Calculated properties

1. CuIn<sub>2</sub>AsSe<sub>2</sub> (space group No. 119): PET-OMAD-S (machine-learned potential) atomic volume 25.4 Å^3/atom